Calculated properties

According to transition-state theory on RPBE with r2SCAN+rVV10's prefactor, a single Ru adatom on Pt(111) (remark: the same calculation in r2SCAN+rVV10 missed its lab check on barriers) has a site-to-site jump frequency per path along the easiest direction at 25 °C of 2e+08 s⁻¹, a site-to-site jump frequency per path along the easiest direction at 100 °C of 1.4e+09 s⁻¹, a site-to-site jump frequency per path along the easiest direction at 250 °C of 1.2e+10 s⁻¹ and a site-to-site jump frequency per path along the easiest direction at 400 °C of 4.1e+10 s⁻¹.

According to B2GP-PLYP-D3(BJ)//ωB97X-D3(BJ), the gas-phase dissociative electron attachment e⁻ + NEtMe2 → NEtMe⁻ + CH3 (parent molecule: ethyldimethylamine) (remark: not checked against measurements) has a thermochemical threshold at 0 K of 2.58 eV.

According to PBEsol + Boltzmann transport with a constant relaxation time, AgPt<sub>5</sub>Si (space group P4/mmm) (r2SCAN-relaxed structure) (remark: the same calculation in r2SCAN missed its lab check on Hall coefficients for a constant mean free path; the mean Hall coefficient's sign depends on the scattering that is assumed; may not be converged) has an ordinary R<sub>H</sub> at 295 K (H ∥ a, low-field limit, negative if electron-like) of -0.385 ×10⁻¹⁰ m³/C, an ordinary Hall coefficient R<sub>0</sub> in the low-field limit (T = 295 K, H ∥ c, negative for electrons) of -1.14 ×10⁻¹⁰ m³/C and a directionally averaged low-field Hall coefficient R<sub>0</sub> at T = 295 K of -0.636 ×10⁻¹⁰ m³/C.

At the HSE06 on r2SCAN geometries level, the O atom (of those within 4 Å) whose 1s level changes most at interstitial H (charge -1) in a-InGaZnO (In:Ga:Zn = 2:1:1) (remark: such values missed their lab check; a learned potential made the glass; some sites include a lasting rearrangement of the glass; most sites probably have a lower form) shows a site-averaged magnitude of C_Q for ¹⁷O coordinated to 2 In and 2 Zn (3 sites) of 2.91 MHz and a size of the quadrupole coupling C_Q of ¹⁷O (mean over the 3 sites where it's bonded to 1 In, 1 Ga and 1 Zn) of 4.55 MHz.